{"formula": "Si(100)(2×1) with two H atoms per dimer (one on each Si)", "case": "etch step (*Si)2(*SiH)SiF + HF(g) + H2O(g) → (*Si)2SiF2 + *SiH2 + H2O(g) (HF breaking the Si-Si dimer bond, with H2O as the proton's relay; doped with P; P in place of a subsurface Si, two bonds from the site), 1.18 nm² surface cell", "xc": "HSE06-D3(BJ)//r2SCAN+rVV10", "remark": "r2SCAN+rVV10 missed its lab check on barriers; a higher saddle may lie on the way; a state is metallic, and so sensitive to the k-mesh; for very heavy doping, and the dopant's effect is uncertain by about 0.1 eV; its electronic state is in doubt; the saddle covers only part of the step", "activation barrier (from the adsorbed state) [eV]": 1.13, "transition-state energy (relative to the separated reactants) [eV]": 0.39, "reverse barrier (from the adsorbed products) [eV]": 1.78}
{"formula": "gaseous SnCl3Br", "case": "name: bromotrichlorotin", "xc": "CCSD(T)//ωB97X-D3(BJ)", "remark": "not checked against measurements", "vertical ionization energy [eV]": 11.47, "adiabatic ionization energy [eV]": 10.91, "vertical electron affinity [eV]": 1.33, "adiabatic electron affinity [eV]": 2.43, "anion vertical detachment energy [eV]": 3.59}
{"formula": "dissociative ionization of gaseous Mo(OAc)3 by electron impact to give Mo(OAc)2, rearranged OAc⁺ and 2 outgoing electrons", "xc": "ωB97M-V//ωB97X-D3(BJ)", "remark": "not checked against measurements", "thermochemical threshold energy at 0 K [eV]": 11.89}
{"formula": "the gas-phase ion-pair formation e⁻ + GeMe(SiH3) → GeMe⁺ + SiH3⁻ + e⁻", "xc": "PBE0-D3(BJ)//ωB97X-D3(BJ)", "remark": "not checked against measurements", "thermochemical threshold energy at 0 K [eV]": 8.07}
{"formula": "the aqueous oxidation of the Si-Si bond of Si(OH)2F-SiH3 (a cluster model of silicon) by HO2⁻", "case": "3 further explicit waters, etchant at 1 mol/L, multistep oxidation", "xc": "DLPNO-CCSD(T)/CBS//B3LYP-D4 plus ωB97M-V/SMD solvation", "remark": "this method missed its lab check", "Gibbs energy barrier at 25 °C (largest rise from the reactants or any minimum reached first) [kJ/mol]": 29.5, "log10 of the Eyring rate per bond in s⁻¹ (25 °C, 1 mol/L of etchant)": 7.6}
{"formula": "isolated neutral Lu–Bi atom pair", "case": "lowest electronic state found, positive when Bi carries the partial positive charge", "xc": "scalar-relativistic r2SCAN", "dipole moment (1 Å apart) [D]": -5.25, "dipole moment (1.1 Å apart) [D]": -5.33, "dipole moment (1.2 Å apart) [D]": -2.32, "dipole moment (1.3 Å apart) [D]": -2.58, "dipole moment (1.4 Å apart) [D]": -2.58, "dipole moment (1.5 Å apart) [D]": -0.91}
{"formula": "W(001)/orthorhombic Hf0.5Zr0.5O2/W(001) stack with 6.0 extra O atoms per nm²", "case": "O atom (bonded to 2 W at 2.10 to 2.23 Å and 2 Hf at 2.19 to 2.40 Å; 1.6 Å into the orthorhombic Hf0.5Zr0.5O2 from the electrode's outer plane that the polarization points away from) in a stack", "xc": "LAK ΔSCF on r2SCAN geometries", "remark": "atoms' shifts narrowly missed their lab check; one small model of the interface; the stack has a lower, rebuilt form; the oxide's binding energies are probably too high", "core-level O 1s binding energy (from the Fermi level, calibrated to one measured line) [eV]": 530.07}
{"formula": "amorphous form of InGaZnO4", "case": "Ga atom (bonded to 4 O at 1.85 to 1.89 Å), sample 1, generated by quenching, no defect introduced", "xc": "r2SCAN with semicore states", "remark": "such values missed their lab check; a learned potential made the glass", "quadrupole coupling C_Q of ⁷¹Ga [MHz]": 14.3}
{"formula": "bare W(110)", "case": "reaction Mo(CO)6 → Mo(CO)5* + CO* at a full inhibitor layer of butylphosphonic acid (bound by BuPO3H2 → PC4H10O3* + ½ H2; 5.4 per nm²), less one molecule per cell,, 1.48 nm² cell", "xc": "optB88-vdW//r2SCAN+rVV10", "remark": "not checked against measurements; other bonds change too; the inhibitors move aside, over an unknown barrier; the reference layer relaxed to a lower form", "reaction energy (from the separated reactants to the adsorbed products) [eV]": -0.25}
{"formula": "gaseous GeF2⁻", "case": "doublet, anion of: difluorogermylene", "xc": "ωB97X-D3(BJ)", "Ge-F distance (center to ligand) [Å]": 1.837, "F-Ge-F angle [degrees]": 95}
{"formula": "diffusion of the O vacancy along the (101) twin boundary in monoclinic ZrO2", "case": "with charge +2", "xc": "PBEsol", "remark": "not checked against measurements; no finite-size charge correction", "migration barrier (along [010]) [eV]": 1.27, "migration barrier (along [-101]) [eV]": 0.69, "migration barrier in the easiest direction minus the bulk's [eV]": 0.01}
{"formula": "Al2O3 (amorphous, 7.2 surface OH per nm²)", "case": "surface O atom (bonded to H and 2 Al, and to Hf of the adsorbate; donating an H bond to O; 1.5 Å below the adsorbate-free surface's top heavy atom) beside intact adsorbed Hf(OMe)4, adsorbate coverage of 0.90 per nm²", "xc": "r2SCAN on r2SCAN+rVV10 geometries", "remark": "one small patch, and a learned potential made the glass; the surface is metastable, as it has a lower form; partly dissociated, with a bond stretched by over 18%; a bond of the surface opens", "Bader charge of O (ground state) [e]": -1.49, "Bader charge of O (with the core hole, counting its charge) [e]": -0.99}